DFT results

At the r²SCAN+rVV10 level, Co<sub>6</sub>FeP<sub>4</sub> [P-6m2] (remark: not the ground state; doubtful: the run may have ended in a false, metastable or unconverged electronic or spin state) shows a density of states within about 0.4 eV of the Fermi energy of 0.567 states/eV per atom, a spin polarization around the Fermi energy of -37.12 % and a maximum spin magnetic moment on a single atom of 3.095 μ_B.
According to HSE06, neutral V<sub>W</sub> (site 4 of 4) in MoN<sub>8</sub>W<sub>7</sub> [P2] (32-atom supercell) has a density of states within about 0.4 eV of the Fermi energy of 0.369 states/eV per atom.
At the vdW-DF3-opt1 level, a neutral Si vacancy (next to 2 Mo, 5 Si and 3 Ta) in TaNb2Mo2Si10 [Fmmm] (45-atom cell) shows a density of states within about 0.4 eV of the Fermi energy of 0.365 states/eV per atom.
According to SOGGA11, Al<sub>Ni</sub> in NiRh<sub>2</sub>Ti [P4/mmm] (on 1 of 8 sublattice sites) has a density of states within about 0.4 eV of the Fermi energy of 0.862 states/eV per atom.
According to r²SCAN, In<sub>Sn</sub> in Mg<sub>7</sub>Sn [I4/mmm] (on 1 of 9 sublattice sites) has a density of states within about 0.4 eV of the Fermi energy of 0.367 states/eV per atom.
According to WC, Sb<sub>Ir</sub> in Al<sub>3</sub>Ir [P6<sub>3</sub>/mmc] (25% Sb doping) has a density of states within about 0.4 eV of the Fermi energy of 0.269 states/eV per atom.
According to PBEsol, AlY<sub>2</sub>Zn<sub>2</sub> [P4/mbm] has a density of states within about 0.4 eV of the Fermi energy of 0.821 states/eV per atom and a highest phonon frequency at q = 0 for the cell used in the calculation of 222.8 cm⁻¹.
According to HSE06, neutral Sc<sub>Ir</sub> in BiIrSc [F-43m] (24-atom supercell) has a density of states within about 0.4 eV of the Fermi energy of 0.481 states/eV per atom.
According to r²SCAN, Cl<sub>S</sub> (next to 2 Ag and 2 As) in Ag<sub>2</sub>AsS<sub>3</sub> [Cm] (on 1 of 15 sublattice sites) has a density of states within about 0.4 eV of the Fermi energy of 0.007 states/eV per atom.
According to BLYP, a neutral Ba vacancy in BaRh2B2 [I4/mmm] (25-atom cell) has a density of states within about 0.4 eV of the Fermi energy of 0.308 states/eV per atom.
According to LDA, Au<sub>Pt</sub> (next to 8 Pt and 4 Sc) in Pd<sub>2</sub>Pt<sub>5</sub>Sc [C2/m] (on 1 of 20 sublattice sites) has a density of states within about 0.4 eV of the Fermi energy of 0.945 states/eV per atom.
According to r²SCAN, neutral V<sub>Nb</sub> in C<sub>2</sub>N<sub>2</sub>NbTa<sub>3</sub> [P3m1] (32-atom supercell) has a density of states within about 0.4 eV of the Fermi energy of 0.459 states/eV per atom.
At the r²SCAN level, Ca<sub>Sr</sub> (12-fold site) in Sn<sub>2</sub>Sr<sub>3</sub>Zn<sub>2</sub> [C2/m] (on 1 of 15 sublattice sites) shows a density of states within about 0.4 eV of the Fermi energy of 0.421 states/eV per atom.
At the optPBE-vdW level, neutral Sb<sub>As</sub> in AsSb<sub>3</sub>Te<sub>3</sub> [C2/m] (42-atom supercell) shows a density of states within about 0.4 eV of the Fermi energy of 0.181 states/eV per atom.
According to rVV10, a neutral Hf vacancy (site 3 of 3) in Hf3TaS7Se [P3m1] (36-atom cell) has a density of states within about 0.4 eV of the Fermi energy of 0.320 states/eV per atom.
At the v2-sregTM level, neutral V<sub>Hf</sub> in CHfSbZr [P6<sub>3</sub>mc] (32-atom supercell) shows a density of states within about 0.4 eV of the Fermi energy of 0.465 states/eV per atom.
According to LDA, neutral V<sub>Ta</sub> in Ba<sub>3</sub>O<sub>9</sub>Ta<sub>2</sub>Ti [P-3m1] (45-atom supercell) has a density of states within about 0.4 eV of the Fermi energy of 0.145 states/eV per atom.
At the GAM level, Ge<sub>2</sub>NbTi<sub>2</sub> [P4/mbm] shows a density of states within about 0.4 eV of the Fermi energy of 0.504 states/eV per atom.
According to HSE06, S<sub>Cl</sub> in ClGa<sub>4</sub>La<sub>3</sub> [I4/mcm] (on 1 of 4 sublattice sites) has a density of states within about 0.4 eV of the Fermi energy of 0.258 states/eV per atom.
According to mBEEF, Al substituting for Ga in PtPdAgGa [P4mm] (1 in 8) has a density of states within about 0.4 eV of the Fermi energy of 0.255 states/eV per atom.
According to r²SCAN+rVV10, La<sub>3</sub>N<sub>3</sub>Ni<sub>2</sub>P<sub>2</sub> [I4/mmm] has a density of states within about 0.4 eV of the Fermi energy of 0.288 states/eV per atom.
At the HSE06+D3(BJ) level, MoS<sub>3</sub>Se<sub>7</sub>Ta<sub>4</sub> [Cm] shows a density of states within about 0.4 eV of the Fermi energy of 0.438 states/eV per atom.
According to PBEsol+D3, Sb<sub>Ge</sub> in C<sub>3</sub>GeSi<sub>4</sub> [Amm2] (on 1 of 4 sublattice sites) has a density of states within about 0.4 eV of the Fermi energy of 0.105 states/eV per atom.
At the HISS level, neutral O<sub>i</sub> in La<sub>3</sub>Pd<sub>4</sub> [R-3] (28-atom supercell) shows a density of states within about 0.4 eV of the Fermi energy of 0.426 states/eV per atom.